Simulation summary

[DFT (PBE)] wurtzite InAs(10-10) slab, 11.3 Å thick film: mean nearest-neighbour (NN) spacing = 2.646 Å, geometric slab thickness excluding atomic radii = 9.447 Å, minimum nearest-neighbour distance = 2.588 Å
[DFT-LDA] L12 Ni3Fe: net magnetic moment μ = 1.14 Bohr magnetons per atom; vs expt.: saturation moment per atom = 1.2 μB (Cu3Au type, 0 K, ordered state)
[DFT (PBE)] AlAg3Cu2 in P2/m: formation energy per atom = 0.02 eV atom⁻¹
[DFT (PBE)] Zr2TiSiO8 in I-4m2, Bi substituting for Ti, 1 in 4: theoretical largest energy gap near the Fermi level = 2.539 eV, theoretical E_LUMO − E_HOMO = 0.445 eV
[DFT-LDA] Sn2GeSe6 in P-31m, 2D slab, 1L (remark: doubtful: it includes the strain energy of another functional's geometry): formation energy per atom = -0.20 eV atom⁻¹
[HSE06@PBE] Si in I41/amd, ε_biaxial = +1%, strain plane (001): theoretical largest energy gap near the Fermi level = 1.030 eV, theoretical E_LUMO − E_HOMO = 1.030 eV; vs expt.: unstrained Si (diamond-type): band gap = 1.1 eV (indirect)
[DFT (PBE)] VTiO4(100) slab in Pmn21, 8.7 Å thick film: net magnetic moment μ = 0.17 Bohr magnetons per atom
[DFT (PBEsol)] Al3P2As in P3m1: harmonic mean of the directional hole effective masses = 0.307 m_0, Hill-averaged shear modulus GH = 43.59 GPa, Hill Young's modulus EH = 111.0 GPa, C11 = 148.5 GPa, C12 = 52.97 GPa
[PBE+D3(BJ)] Na4SSe(101) slab in P4/mmm, 15.3 Å thick film: ionization energy = 3.99 eV
[DFT (PBEsol)] SnSi2Ge3 in I-4m2, (100) surface, 6.1 Å film, hydrogen-capped: z_max − z_min of the non-H nuclei in the slab = 4.138 Å, minimum pair distance r_min (H atoms omitted) = 2.384 Å
[DFT (PBEsol)] NaO2, (010) surface slab, about 8 Å thick, with nitrogen in place of the outermost oxygen: mean nearest-neighbour (NN) spacing = 1.607 Å, vertical distance between the top and bottom atoms = 6.555 Å, shortest interatomic distance between a substituted site and the remainder of the film = 1.227 Å
[vdW-DF] Pd2CaAs2(100) slab in I4/mmm, 6.4 Å thick film (remark: doubtful: it includes the strain energy of another functional's geometry): surface energy = 0.77 J/m2
[PBE+D3(BJ)] Ti2SnS6 in P-3m1: theoretical E_LUMO − E_HOMO = 0.103 eV
[DFT (PBE)] S(001) slab in Cmmm, 15.5 Å thick film: theoretical bandgap energy = 0.00 eV; vs expt.: bulk S (orthorhombic, Fddd): band gap = 2.6 eV
[WC] CaRb2H4 in I4/mmm: theoretical direct band gap = 3.152 eV
[DFT (PBEsol)] SiGe(0001) slab in P63/mmc, 12.8 Å layer with hydrogen surface passivation: EA = 3.64 eV
[DFT (PBEsol)] B3AlP2As2(010) slab in Cm, 3.4 Å thick film: ionization energy = 5.51 eV
[DFT (PBEsol)] NiPt2Fe(110) slab in Pmmm, 8.6 Å thick film: work function φ = 5.32 eV
[DFT (PBEsol)] Ge5Si3 in P3m1, neutral Ge vacancy defect (site 5 of 5), 32-atom supercell: theoretical E_LUMO − E_HOMO = 0.000 eV
[rev-vdW-DF2] MoWSe2Te2 in P-6m2, substitutional Sb impurity at the Se site, sublattice concentration 1/8: theoretical largest energy gap near the Fermi level = 0.516 eV, theoretical E_LUMO − E_HOMO = 0.000 eV
[PET-MAD-S 1.6+D3(BJ) (machine-learned potential)] Hg4Te3Se in P-43m: polycrystalline transverse sound velocity = 1.184 km/s, θD from the mean sound velocity = 123.5 K
[r²SCAN+D3(BJ)] ReWMoTiS8 in Pmm2: V/N = 17.8 Å³/atom
[BLYP+D3(BJ)] Cd4Se3Te in P3m1, substitutional In impurity at the Cd site (site 2 of 4), sublattice concentration 1/16 (remark: doubtful: it includes the strain energy of another functional's geometry): ΔE_sub = 0.58 eV
[rSCAN] GaAgSeS in I212121 (remark: doubtful: it includes the strain energy of another functional's geometry): energy relative to the composition-weighted average of AgGaS2 and AgGaSe2 in their I-42d forms = 4.886 meV per atom